Simulation summary

1. tetragonal BaTiO3 (P4mm), vanadium (V, which isn't a vacancy) on Ti's site: r2SCAN (remark: the perfect host is probably unstable at 0 K) V local moment for q = -2 (PAW sphere) 2.14 μ_B